Simulation summary

[r2SCAN+rVV10] ordered Mg0.4Hg0.2Zn0.4Se in I-4m2, tetragonal: volume per atom = 25.1 Å³ per atom
[r²SCAN] Sn2Ga3Ir6B2 in P-62m, hexagonal: volume per atom = 15.1 Å³ per atom
[r²SCAN] FeMoO4 in P-1: volume per atom = 13.3 Å³ per atom
[r²SCAN] RuInO4 in P2_1/c, monoclinic: volume per atom = 11.7 Å³ per atom